[rMS-RPBEl] tetragonal Pt4S (P-42_1c, #114), pressure: 2.5 GPa: cell volume per atom = 14.8 Å³/atom
[PET-OMat-S (machine-learned potential)] V2Co3Cu (Amm2): cell volume per atom = 11.7 Å³/atom
[DFT (PBEsol)] tetragonal FeNi6Ge (P4/mmm, #123): cell volume per atom = 10.8 Å³/atom
[HSE06 hybrid DFT] tetragonal Ru4CoAu4 (I4/mmm, #139), -2.4% biaxial strain parallel to (100) (remark: doubtful): cell volume per atom = 15.2 Å³/atom
[MACE-MPA-0 (machine-learned potential)] orthorhombic MgTiAg4 (Cmmm, #65), -0.75% axial strain in the [100] direction: cell volume per atom = 17.8 Å³/atom
[SevenNet-0 (machine-learned potential)] monoclinic LaPtAu2 (C2/c, #15), pressure: 4.5 GPa: cell volume per atom = 21.1 Å³/atom
[r2SCAN meta-GGA] monoclinic HfPdAu6 (C2, #5): cell volume per atom = 17.4 Å³/atom
[DFT (PBEsol)] trigonal Cd3Hg2Zn3S8 (P3m1, #156), -1.5% axial strain in the [0001] direction: cell volume per atom = 22.7 Å³/atom